Simulation summary

Within PBE, monoclinic Ga5AlP5N (Cm) is found to have a mixing enthalpy with respect to Cm Ga5AlN6 and Cm Ga5AlP6 of 87.06 meV per atom.